Computed values

Compound	Case	Functional	Remark	E_vac − E_VBM [eV]
WCu2S4	2D sheet	DFT-r2SCAN	-	5.86
ZrPtSSe3	2D sheet, biaxial in-plane strain ε = -0.75%	DFT-PBEsol	doubtful	5.31
SnGeSb4Se4Te4	2D sheet	HSE06@PBE	doubtful: the step to a band edge, which was taken from another method's bands, may not hold here	4.79
MoSSe	2D sheet	r2SCAN+rVV10	doubtful	6.22
HfSe2	2D sheet	DFT-r2SCAN	-	5.94
WSeTe	2D sheet, biaxial in-plane strain ε = +2%	MS2	doubtful	4.84
CdBr2	2D sheet, at the lattice parameters of CdCl2	DFT-r2SCAN	-	7.37
MoSeTe	2D sheet	DFT-PBEsol	doubtful	4.84